crystal  symmetry  theory  incompressibility [GPa]
CuTmS2  Pnma  r2SCAN+rVV10  84